With r²SCAN, we obtain for Nb1 Ta6 W1 (#65) (remark: metallic, and in good metals electrons carry most of the heat) a K/G of 3.21, a speed of longitudinal sound waves of 4.32 km s⁻¹, a transverse speed of sound of 2.03 km s⁻¹, an average sound velocity of 2.28 km s⁻¹, a Debye temp. of 260 K and a minimum lattice thermal conductivity of 0.69 W/mK.
Calculations on Ge2 Mg6 Si1 (#71) with r²SCAN yield a K/G of 1.13, a speed of longitudinal sound waves of 6.70 km s⁻¹, a transverse speed of sound of 4.27 km s⁻¹, an average sound velocity of 4.69 km s⁻¹, a Debye temp. of 503 K and a minimum lattice thermal conductivity of 1.1 W/mK.
Calculations on Ir4 Sc3 Si4 (#71) with r²SCAN (remark: metallic, and in good metals electrons carry most of the heat) yield a K/G of 2.07, a speed of longitudinal sound waves of 5.73 km s⁻¹, a transverse speed of sound of 3.10 km s⁻¹, an average sound velocity of 3.46 km s⁻¹, a Debye temp. of 412 K and a minimum lattice thermal conductivity of 1.1 W/mK.
Calculations on Ba6 S1 Se5 (#12) with r2SCAN+rVV10 yield a K/G of 1.73, a speed of longitudinal sound waves of 3.88 km s⁻¹, a transverse speed of sound of 2.22 km s⁻¹, an average sound velocity of 2.47 km s⁻¹, a Debye temp. of 223 K and a minimum lattice thermal conductivity of 0.43 W/mK.
With r²SCAN, we obtain for Al3 Au1 Ni2 (#123) (remark: metallic, and in good metals electrons carry most of the heat) a K/G of 2.81, a speed of longitudinal sound waves of 5.39 km s⁻¹, a transverse speed of sound of 2.65 km s⁻¹, an average sound velocity of 2.97 km s⁻¹, a Debye temp. of 375 K and a minimum lattice thermal conductivity of 1.1 W/mK.
With r²SCAN, we obtain for Mg4Pd2Ga3 (C2/m) (remark: metallic, and in good metals electrons carry most of the heat) a K/G of 1.93, a speed of longitudinal sound waves of 4.83 km s⁻¹, a transverse speed of sound of 2.67 km s⁻¹, an average sound velocity of 2.98 km s⁻¹, a Debye temp. of 340 K and a minimum lattice thermal conductivity of 0.83 W/mK.
With r2SCAN+U, we obtain for MgNiCoF6 (P-31c) a K/G of 2.23, a speed of longitudinal sound waves of 6.42 km s⁻¹, a transverse speed of sound of 3.40 km s⁻¹, an average sound velocity of 3.80 km s⁻¹, a Debye temp. of 509 K and a minimum lattice thermal conductivity of 1.5 W/mK.
With r²SCAN, we obtain for GeSiS4 (I-4) a K/G of 1.43, a speed of longitudinal sound waves of 4.37 km s⁻¹, a transverse speed of sound of 2.63 km s⁻¹, an average sound velocity of 2.91 km s⁻¹, a Debye temp. of 303 K and a minimum lattice thermal conductivity of 0.66 W/mK.
Calculations on Cu1 P2 Pd7 (#139) with r²SCAN (remark: metallic, and in good metals electrons carry most of the heat) yield a K/G of 3.38, a speed of longitudinal sound waves of 4.96 km s⁻¹, a transverse speed of sound of 2.29 km s⁻¹, an average sound velocity of 2.58 km s⁻¹, a Debye temp. of 312 K and a minimum lattice thermal conductivity of 0.88 W/mK.
Calculations on LaMg4Ag5 (P4/mmm) with r²SCAN (remark: metallic, and in good metals electrons carry most of the heat) yield a K/G of 2.42, a speed of longitudinal sound waves of 3.93 km s⁻¹, a transverse speed of sound of 2.03 km s⁻¹, an average sound velocity of 2.27 km s⁻¹, a Debye temp. of 250 K and a minimum lattice thermal conductivity of 0.61 W/mK.
With r2SCAN+rVV10, we obtain for C8H12HgN2S2 (#15) a K/G of 2.57, a speed of longitudinal sound waves of 3.08 km s⁻¹, a transverse speed of sound of 1.56 km s⁻¹, an average sound velocity of 1.75 km s⁻¹, a Debye temp. of 240 K and a minimum lattice thermal conductivity of 0.73 W/mK.
With r²SCAN, we obtain for Cu2Cr3AsS8 (R-3m) (remark: metallic, and in good metals electrons carry most of the heat) a K/G of 2.16, a speed of longitudinal sound waves of 6.01 km s⁻¹, a transverse speed of sound of 3.22 km s⁻¹, an average sound velocity of 3.59 km s⁻¹, a Debye temp. of 413 K and a minimum lattice thermal conductivity of 1.0 W/mK.
Calculations on Cd3 Tb1 (#63) with r²SCAN (remark: metallic, and in good metals electrons carry most of the heat) yield a K/G of 2.61, a speed of longitudinal sound waves of 3.30 km s⁻¹, a transverse speed of sound of 1.66 km s⁻¹, an average sound velocity of 1.86 km s⁻¹, a Debye temp. of 194 K and a minimum lattice thermal conductivity of 0.45 W/mK.
With r²SCAN, we obtain for corundum-type Tl2O3 a K/G of 3.59, a speed of longitudinal sound waves of 4.12 km s⁻¹, a transverse speed of sound of 1.86 km s⁻¹, an average sound velocity of 2.09 km s⁻¹, a Debye temp. of 256 K and a minimum lattice thermal conductivity of 0.74 W/mK.
Calculations on Mn(C3H6O)2(SCN)2 (P-1) with r2SCAN+rVV10 yield a K/G of 2.36, a speed of longitudinal sound waves of 3.64 km s⁻¹, a transverse speed of sound of 1.90 km s⁻¹, an average sound velocity of 2.12 km s⁻¹, a Debye temp. of 282 K and a minimum lattice thermal conductivity of 0.82 W/mK.
Calculations on Ag1 Ba2 Ga4 Zn3 (#115) with r²SCAN (remark: metallic, and in good metals electrons carry most of the heat) yield a K/G of 1.86, a speed of longitudinal sound waves of 3.76 km s⁻¹, a transverse speed of sound of 2.11 km s⁻¹, an average sound velocity of 2.34 km s⁻¹, a Debye temp. of 248 K and a minimum lattice thermal conductivity of 0.56 W/mK.